Calculations on a Ge dangling bond (backed by three Ge) near the interface of Al2O3 on Ge(001) (0.6 Å into the Ge from interface 2, the lower (001) face of Ge against Al2O3, total charge 0, reaction: among the atoms of Ge• + HCl, a step that breaks O-Al, Al-Cl, O-H and Al-Cl and forms Ge-Cl, Ge-H and Al-O) with HSE06 (remark: one path at one site in one model; not checked against measurements) yield an EIS relative to neutral DB + HCl(g) of -1.07 eV and an energy of the reaction-path end point relative to the neutral dangling bond and HCl at infinite separation of 1.03 eV. Calculations on a Si3≡Si• dangling bond near the SiO₂/Si(001) interface, model 3 (0.8 Å into the Si from interface 2, total charge 0, reaction: Si• + HCl → Si-Cl + H) with r2SCAN+rVV10 (remark: one path at one site in one model; the start was held apart, and is no minimum; the released atom ends up bonded, not free; may include a change elsewhere in the stack; not checked against measurements) yield an EIS relative to neutral DB + HCl(g) of 0.53 eV. With LC-ωPBE, we obtain for a silicon dangling bond back-bonded to three carbon atoms near the interface of SiO₂ on the polar basal faces of 4H-SiC (model #3) (0.6 Å into the 4H-SiC from interface 1, the Si face, (0001), of 4H-SiC against SiO2, total charge 0, reaction: Si• + HCl → Si-Cl + H) (remark: one path at one site in one model; the released atom ends up bonded, not free; not checked against measurements) an EIS relative to neutral DB + HCl(g) of 0.44 eV, a saddle-point energy relative to the neutral dangling bond and HCl at infinite separation of 1.04 eV and an energy of the reaction-path end point relative to the neutral dangling bond and HCl at infinite separation of -2.34 eV. Calculations on a threefold-coordinated Ge atom bonded to three Si atoms near the interface of strain-relaxed Si₀.₇₅Ge₀.₂₅(001) with SiO₂ (0.5 Å into the Si0.75Ge0.25 from interface 2, total charge 0, reaction: Ge• + HCl → Ge-Cl + H) with r2SCAN+rVV10 (remark: one path at one site in one model; the released atom ends up bonded, not free; not checked against measurements) yield an EIS relative to neutral DB + HCl(g) of -0.29 eV, a saddle-point energy relative to the neutral dangling bond and HCl at infinite separation of 0.53 eV and an energy of the reaction-path end point relative to the neutral dangling bond and HCl at infinite separation of -0.18 eV. Calculations on a Si dangling bond (backed by two Si and one Ge, a centre of the Pb family) near the interface of SiO2 on Si0.5Ge0.5(001) strained to Si (0.9 Å into the Si0.5Ge0.5 from interface 1, total charge 0, reaction: Si• + HCl → Si-Cl + H) with r2SCAN (remark: one path at one site in one model; the released atom ends up bonded, not free; not checked against measurements) yield an EIS relative to neutral DB + HCl(g) of 0.35 eV.